| Crystal | Space group | Case | Theory | Remark | Result | expt. |
|---|---|---|---|---|---|---|
| BaO8V3 | P2_1/m | - | LDA | - | highest spin magnetic moment among all atomic sites 0.760 μB | - |
| Cu2HgS3SeSn | Cm | - | HSE06 | - | directional harmonic mean hole mass ⟨1/mh*⟩⁻¹ 0.272 m_0; formation energy referenced to the I-42m phases of Cu2HgSnSe4 and Cu2HgSnS4 3.015 meV atom⁻¹ | - |
| zircon-type dysprosium orthovanadate (110) surface | - | 5.0 Å film | r2SCAN | - | conduction band minimum below the vacuum level 5.29 eV | - |
| hexagonal GST147 | - | Ru_Ge, 1 in 4 | rVV10 | - | substitutional energy 1.01 eV | - |
| In3Ga2N5 | R3m | neutral Ga-on-In antisite (site 2 of 3), 30-atom cell, from the pure elements | MACE-MPA-0 (machine-learned potential) | - | defect formation energy -1.18 eV | - |
| TiCoGe | Pnma | (100) surface, 9.2 Å film | PET-OMat-S (machine-learned potential) | - | surface formation energy 1.98 J m⁻² | - |
| CuBiHfS4 | Imma | neutral S interstitial, 28-atom cell, from the pure elements | r²SCAN-L | doubtful: it includes the strain energy of another functional's geometry | defect formation energy 1.33 eV | - |
| CdPSb | C2 | - | PET-OMAD-S (machine-learned potential) | - | lowest zone-center optical phonon frequency (negative if imaginary) 46.36 cm-1 | - |
| monocalcium silicate-walstromite | - | - | HSE06 | - | theoretical largest energy gap near the Fermi level 6.622 eV; theoretical highest occupied to lowest unoccupied eigenvalue gap 6.622 eV | - |
| VZn2CdGa3 | C2/m | - | r2SCAN | - | enthalpy of formation -0.05 eV per atom | - |
| lithium metathioborate | I-42d | - | PBEsol | - | enthalpy of formation -0.86 eV per atom | - |
| BiSiTe3 | - | atomically thin sheet | r2SCAN | - | conduction band minimum below the vacuum level 3.85 eV | - |
| Ga5Mn2Ti (100) surface | I4/mmm | 7.6 Å film | r2SCAN | - | net spin moment 0.93 Bohr magnetons per atom | - |
| Ag2F7GaMg | Imma | Cl_F (next to 1 Ga), 1 in 28 | HSE06 | - | theoretical largest energy gap near the Fermi level 3.584 eV; theoretical highest occupied to lowest unoccupied eigenvalue gap 3.584 eV | - |
| Ga4Ir2Sc | R-3m | Sn_Ga (10-fold site), 1 in 16 | r²SCAN+rVV10 | - | substitutional energy 0.62 eV | - |
| CeNi2P2 | I4/mmm | (100) surface, 7.8 Å film | PBEsol+SOC | - | surface formation energy 1.76 J m⁻² | - |
| zinc monoxide (001) surface | Pnma | 5.2 Å film | HSEsol | - | theoretical electronic band gap 3.12 eV | bulk ZnO (P63mc): band gap = 3.2 eV (300 K) |
| Al3As6Ga5P2 | Pm | Ge_Ga (site 5 of 5), 1 in 10 | r²SCAN+rVV10 | - | theoretical largest energy gap near the Fermi level 0.570 eV; theoretical highest occupied to lowest unoccupied eigenvalue gap 0.000 eV | - |
| ordered Hf0.5Zr0.5Ga | I-4m2 | - | PBEsol | - | enthalpy of formation -0.63 eV per atom | - |
| AlHLiO5P | P-1 | neutral Li_Al (site 1 of 2), 36-atom cell | PBEsol | - | total spin moment per cell 2 μB; highest spin magnetic moment among all atomic sites 0.188 μB | - |
| Mo2NbSi4V3 | Amm2 | - | HSE06 | - | DOS near EF (about ±0.4 eV) 0.488 states/eV per atom; formation energy referenced to the P4/mbm phases of Nb2MoSi2 and V2MoSi2 19.78 meV atom⁻¹ | - |
| cobalt(IV) oxide | R-3m | atomically thin sheet, 4 layers | rVV10 | - | vacuum work function 7.82 eV | - |
| La2Cu4P3 | I-4m2 | - | PBEsol | - | DOS near EF (about ±0.4 eV) 0.463 states/eV per atom | - |
| Rb4ZrTiSb4 | I222 | - | PET-OMat-S (machine-learned potential) | - | polycrystalline transverse sound velocity 1.253 km/s; elastic Debye temperature θD 119.3 K | - |